First-principles data

monoclinic PdHf2Si2 [C2/m, no. 12] / r2SCAN meta-GGA / computed band gap 0.00 eV
tetragonal AuCuTl2I6 [I4/mmm, no. 139] / CAM-B3LYP / computed band gap 3.32 eV